DFT results

[PET-MAD-S 1.6 (machine-learned potential)] AgZn2Ga (space group R3m, No. 160): wavenumber of the lowest-lying optical phonon at the Brillouin zone centre (negative if imaginary) = 55.90 cm-1